First-principles data

ordered Ge0.875Sn0.125 (#215) | DFT-r2SCAN | density: 5.352 g/cm³ | mean distance to the nearest neighbour: 2.496 Å | lattice constant a: 5.795 Å | mean distance from the Sn site to its 4 nearest neighbours: 2.593 Å